Computed values

r2SCAN+U+rVV10 predicts that Cu₃FeO₉Rh₄ [P6̄m2] has a stabilization energy of the most stable spin configuration found, collinear or not, relative to the trial's own configuration of 21.9 meV per magnetic atom.
r2SCAN+rVV10 gives C₆MnS [Amm2] a stabilization energy of the most stable spin configuration found, collinear or not, relative to the trial's own configuration of 6.6 meV per magnetic atom, a stabilisation energy of non-collinear magnetic order at fixed crystal structure of 3.5 meV per magnetic atom, an angle between the closest noncollinear magnetic moments of 120 deg, an energy gain of noncollinear order over the lowest collinear state of 6.6 meV per magnetic atom, an energy gain of noncoplanar order over the lowest coplanar or collinear state of 0.0 meV per magnetic atom and a ΔE = E(FM) − E(lowest order, noncollinear included) of 73 meV per magnetic atom.
r2SCAN+U gives Mn₂NaO₄Sc [R3̄m] a stabilization energy of the most stable spin configuration found, collinear or not, relative to the trial's own configuration of 13.5 meV per magnetic atom, a stabilisation energy of non-collinear magnetic order at fixed crystal structure of 17.7 meV per magnetic atom, an angle between the closest noncollinear magnetic moments of 120 deg, an energy gain of noncollinear order over the lowest collinear state of 13.5 meV per magnetic atom, an energy gain of noncoplanar order over the lowest coplanar or collinear state of 0.0 meV per magnetic atom and a ΔE = E(FM) − E(lowest order, noncollinear included) of 150 meV per magnetic atom.
r2SCAN meta-GGA gives MnHfN2 [I41/amd] a stabilization energy of the most stable spin configuration found, collinear or not, relative to the trial's own configuration of 0.0 meV per magnetic atom, a stabilisation energy of non-collinear magnetic order at fixed crystal structure of 0.0 meV per magnetic atom, an energy gain of noncollinear order over the lowest collinear state of 0.0 meV per magnetic atom, an energy gain of noncoplanar order over the lowest coplanar or collinear state of 0.0 meV per magnetic atom, a ΔE = E(FM) − E(lowest order, noncollinear included) of 0.0 meV per magnetic atom and a magnetisation μ₀M with spins free to rotate of 1.16 T.
r2SCAN meta-GGA gives Mg₃NiO₂₀Ru₃SbU₂ [Cmm2] a stabilization energy of the most stable spin configuration found, collinear or not, relative to the trial's own configuration of 0.6 meV per magnetic atom, a stabilisation energy of non-collinear magnetic order at fixed crystal structure of 0.0 meV per magnetic atom, an energy gain of noncollinear order over the lowest collinear state of 0.6 meV per magnetic atom and an energy gain of noncoplanar order over the lowest coplanar or collinear state of 0.0 meV per magnetic atom.
r2SCAN+U gives hulsite (BFe₃O₅) a stabilization energy of the most stable spin configuration found, collinear or not, relative to the trial's own configuration of 13.3 meV per magnetic atom, a stabilisation energy of non-collinear magnetic order at fixed crystal structure of 0.0 meV per magnetic atom, an energy gain of noncollinear order over the lowest collinear state of 0.0 meV per magnetic atom, an energy gain of noncoplanar order over the lowest coplanar or collinear state of 0.0 meV per magnetic atom, a ΔE = E(FM) − E(lowest order, noncollinear included) of 64 meV per magnetic atom and a magnetisation μ₀M with spins free to rotate of 0.06 T.
r2SCAN meta-GGA predicts that K₃Nb₂O₉Os [P4/mmm] has a stabilization energy of the most stable spin configuration found, collinear or not, relative to the trial's own configuration of 0.0 meV per magnetic atom, a stabilisation energy of non-collinear magnetic order at fixed crystal structure of 0.0 meV per magnetic atom, an energy gain of noncollinear order over the lowest collinear state of 0.0 meV per magnetic atom, an energy gain of noncoplanar order over the lowest coplanar or collinear state of 0.0 meV per magnetic atom, a ΔE = E(FM) − E(lowest order, noncollinear included) of 223 meV per magnetic atom and a magnetisation μ₀M with spins free to rotate of 0.00 T.
r2SCAN+U predicts that Fe₃O₆RbSr [P2₁] has a stabilization energy of the most stable spin configuration found, collinear or not, relative to the trial's own configuration of 18.5 meV per magnetic atom, a stabilisation energy of non-collinear magnetic order at fixed crystal structure of 15.8 meV per magnetic atom, an angle between the closest noncollinear magnetic moments of 137 deg, an energy gain of noncollinear order over the lowest collinear state of 18.5 meV per magnetic atom, an energy gain of noncoplanar order over the lowest coplanar or collinear state of 0.0 meV per magnetic atom and a ΔE = E(FM) − E(lowest order, noncollinear included) of 291 meV per magnetic atom.
r2SCAN meta-GGA gives MnN₂Ti [P6₃mc] a stabilization energy of the most stable spin configuration found, collinear or not, relative to the trial's own configuration of 41.2 meV per magnetic atom, a stabilisation energy of non-collinear magnetic order at fixed crystal structure of 61.6 meV per magnetic atom, an angle between the closest noncollinear magnetic moments of 120 deg, an energy gain of noncollinear order over the lowest collinear state of 41.2 meV per magnetic atom, an energy gain of noncoplanar order over the lowest coplanar or collinear state of 0.0 meV per magnetic atom and a ΔE = E(FM) − E(lowest order, noncollinear included) of 519 meV per magnetic atom.
r2SCAN+U predicts that Cu₃O₄Sr [Pm3̄n] has a stabilization energy of the most stable spin configuration found, collinear or not, relative to the trial's own configuration of 0.0 meV per magnetic atom, a stabilisation energy of non-collinear magnetic order at fixed crystal structure of 1.3 meV per magnetic atom, an energy gain of noncollinear order over the lowest collinear state of 0.0 meV per magnetic atom, an energy gain of noncoplanar order over the lowest coplanar or collinear state of 0.0 meV per magnetic atom, a ΔE = E(FM) − E(lowest order, noncollinear included) of 69 meV per magnetic atom and a magnetisation μ₀M with spins free to rotate of 0.00 T.
r2SCAN+rVV10 predicts that CuFe2GeC2O4F12 [C2/m] has a stabilization energy of the most stable spin configuration found, collinear or not, relative to the trial's own configuration of 9.3 meV per magnetic atom, a stabilisation energy of non-collinear magnetic order at fixed crystal structure of 9.7 meV per magnetic atom, an energy gain of noncollinear order over the lowest collinear state of 9.3 meV per magnetic atom, an energy gain of noncoplanar order over the lowest coplanar or collinear state of 0.0 meV per magnetic atom and a ΔE = E(FM) − E(lowest order, noncollinear included) of 83 meV per magnetic atom.
r2SCAN+rVV10 gives MnS [P-3m1] a stabilization energy of the most stable spin configuration found, collinear or not, relative to the trial's own configuration of 6.2 meV per magnetic atom, a stabilisation energy of non-collinear magnetic order at fixed crystal structure of 5.2 meV per magnetic atom, an angle between the closest noncollinear magnetic moments of 60 deg, an energy gain of noncollinear order over the lowest collinear state of 6.0 meV per magnetic atom, an energy gain of noncoplanar order over the lowest coplanar or collinear state of 0.0 meV per magnetic atom and a ΔE = E(FM) − E(lowest order, noncollinear included) of 164 meV per magnetic atom.
r2SCAN meta-GGA predicts that Fe₂Mg₈O₁₁ [C222] has a stabilization energy of the most stable spin configuration found, collinear or not, relative to the trial's own configuration of 47.0 meV per magnetic atom, a stabilisation energy of non-collinear magnetic order at fixed crystal structure of 7.4 meV per magnetic atom, an angle between the closest noncollinear magnetic moments of 158 deg, an energy gain of noncollinear order over the lowest collinear state of 4.7 meV per magnetic atom, an energy gain of noncoplanar order over the lowest coplanar or collinear state of 0.0 meV per magnetic atom and a ΔE = E(FM) − E(lowest order, noncollinear included) of 392 meV per magnetic atom.
r2SCAN+U gives MgO₄Ti₃ [Pm3̄m] a stabilization energy of the most stable spin configuration found, collinear or not, relative to the trial's own configuration of 1.6 meV per magnetic atom, a stabilisation energy of non-collinear magnetic order at fixed crystal structure of 1.4 meV per magnetic atom, an angle between the closest noncollinear magnetic moments of 90 deg, an energy gain of noncollinear order over the lowest collinear state of 1.6 meV per magnetic atom, an energy gain of noncoplanar order over the lowest coplanar or collinear state of 0.4 meV per magnetic atom and a ΔE = E(FM) − E(lowest order, noncollinear included) of 180 meV per magnetic atom.